Calculated properties

According to DFT-r2SCAN, the (20-1) surface of Zr2CoGe2 [C2/m] has a work function of 3.37 eV.

According to DFT-r2SCAN, NH4CaCl3 [Pmc21] has a density of 1.84 g/cm³, an energy above competing phases of -8 meV/atom and a cohesive energy of 3.60 eV/atom.